Simulation summary

With PBEsol on r2SCAN geometries, we obtain for K migration by the vacancy mechanism in Ta2C in P-3m1 (on Ta's site, paired with a vacancy of Ta, rich limits set by the pure elements or spontaneous vacancies, ignoring other compounds) (remark: the same calculation in r2SCAN missed its lab check; diffusion in real samples may be far faster) an E_a for diffusion, equilibrium c_v, Ta-rich of 7.75 eV and an E_a for diffusion, equilibrium c_v, C-rich of 6.75 eV.

Calculations on sodium diffusing by the vacancy mechanism in trigonal Ni2Al3 intermetallic in P-3m1, trigonal (on Ni's site, paired with a vacancy of Ni, rich limits set by the pure elements or spontaneous vacancies, ignoring other compounds) with optB86b-vdW on r2SCAN geometries (remark: the same calculation in r2SCAN missed its lab check; an upper bound; diffusion in real samples may be far faster) yield an E_a for diffusion, equilibrium c_v, Ni-rich of 3.29 eV and an E_a for diffusion, equilibrium c_v, Al-rich of 1.74 eV.

With optB86b-vdW on r2SCAN geometries, we obtain for rhodium diffusing by the vacancy mechanism in cubic niobium (Nb) in Im-3m, cubic (on Nb's site, paired with a vacancy of Nb) (remark: the same calculation in r2SCAN missed its lab check on differences between solutes) a diffusion activation energy at the equilibrium vacancy concentration of 4.13 eV and an activation energy for diffusion with a frozen-in vacancy concentration of 1.33 eV.

With RPBE on r2SCAN geometries, we obtain for magnesium diffusing by the vacancy mechanism in hexagonal palladium silicide (Pd2Si) in P-62m, hexagonal (on Pd's site, paired with a vacancy of Pd, rich limits set by the pure elements or spontaneous vacancies, ignoring other compounds) (remark: the same calculation in r2SCAN missed its lab check; the whole cell distorts, so it may depend on the cell's size; diffusion in real samples may be far faster) an E_a for diffusion, equilibrium c_v, Pd-rich of 2.48 eV and an E_a for diffusion, equilibrium c_v, Si-rich of 1.49 eV.